Calculated properties

We ran PBE-D3 on Rh2(difluoroterephthalate)(fumarate)(dabco) at −1% strain and found that its host–guest binding energy for CF4 is 20.8 kJ mol⁻¹, its calculated density is 1.11 g/cm³, its maximum diameter of a sphere that can be included is 7.13 Å and its maximum free sphere diameter Df is 5.5 Å.
We ran PBE-D4 on Rh2(acetylenedicarboxylate)(acetylenedicarboxylate)(tetrazine) and found that its host–guest binding energy for CF4 is 21.4 kJ mol⁻¹, its host–guest binding energy for NF3 is 17.5 kJ mol⁻¹, its host–guest binding energy for CHF3 is 33.4 kJ mol⁻¹ and its maximum free sphere diameter Df is 5.8 Å.
We ran the DFT code (rVV10) on the Rh2(fum)2(tetrazine) MOF (H2fum = fumaric acid) and found that its host–guest binding energy for CF4 is 26.8 kJ mol⁻¹, its calculated density is 1.10 g/cm³, its maximum diameter of a sphere that can be included is 7.05 Å and its maximum free sphere diameter Df is 5.5 Å.
We ran r2SCAN-D4 on Rh2(acetylenedicarboxylate)(acetylenedicarboxylate)(pyrazine) and found that its host–guest binding energy for CF4 is 21.7 kJ mol⁻¹, its host–guest binding energy for NF3 is 16.6 kJ mol⁻¹, its host–guest binding energy for CHF3 is 29.2 kJ mol⁻¹ and its maximum free sphere diameter Df is 5.7 Å.